Simulation summary

Ba1 Pd1 Si1 in P213, no. 198, (110) facet by RPBE → adsorption energy of whole N2 in RPBE -0.09 eV